Br2GeN2 (space group C2/m) | r²SCAN+rVV10 | ΔEf: -0.3 eV per atom
V5NiRh4 (space group Pmmm) | r²SCAN | ΔEf: -0.4 eV per atom
AlFeMn (space group P4/nmm) | r²SCAN | ΔEf: -0.2 eV per atom
AgCuF3 (space group C2/m) | r²SCAN | ΔEf: -1.6 eV per atom
KPrSe4Si (space group P21) | r²SCAN+rVV10 | ΔEf: -1.4 eV per atom
Au5In4Ge (space group P1) | r²SCAN | ΔEf: -0.2 eV per atom
La2Ni4GaSi (space group P-3m1) | r²SCAN | ΔEf: -0.6 eV per atom
CoMn6Ru5 (space group Immm) | r²SCAN | ΔEf: -0.1 eV per atom
Fe2NiTi3 (space group P4/mmm) | r²SCAN | ΔEf: -0.3 eV per atom
SrPdGaSn (space group R3m) | r²SCAN | ΔEf: -0.7 eV per atom
La2Te5YZn (space group Cmc21) | r²SCAN+rVV10 | ΔEf: -1.5 eV per atom
AgCuO8S2 (space group R-3) | r²SCAN | ΔEf: -1.1 eV per atom
Ca2FeNi3As4 (space group P-4m2) | r²SCAN | ΔEf: -0.7 eV per atom
C14H12N2O10Zn (space group P21/c) | r²SCAN+rVV10 | ΔEf: -0.6 eV per atom
K4AgAt3 (space group Cmmm) | r²SCAN+rVV10 | ΔEf: -1.0 eV per atom
Mg2Rh3Zn (space group Cmmm) | r²SCAN | ΔEf: -0.5 eV per atom